crystal  symmetry  functional  calculated band gap Eg [eV]
γ-Y2Si2O7  P21/c  HSE06@PBE  6.83
SrLaGaO4  I4mm  WC  3.29